{"compound": "tetragonal In2Al3PAs4", "space_group": "No. 119", "system": "[001]–[100] shear strain: +2.4%", "method": "DFT (PBEsol)", "remark": "doubtful", "average electronic part of the relative permittivity": 10.95, "mean long-wavelength refractive index": 3.309}
{"compound": "tetragonal Hf2GeN4", "space_group": "No. 122", "method": "r2SCAN meta-GGA", "average electronic part of the relative permittivity": 6.867, "mean long-wavelength refractive index": 2.621, "refractive index difference n_e − n_o": 0.097}